Computed values

## MgCdZnS₃ in C2, mercury-on-cadmium substitution (Hg_{Cd}), substitution level 1/5
DFT-r2SCAN results
calculated widest DOS gap near the Fermi level EF: 2.287 eV
calculated E_LUMO − E_HOMO: 2.287 eV

## Ga₅P₃Se₃ in Pm, sulfur-on-selenium substitution (S_{Se}) (2-fold site), substitution level 1/9
DFT-PBEsol results
calculated widest DOS gap near the Fermi level EF: 0.841 eV
calculated E_LUMO − E_HOMO: 0.841 eV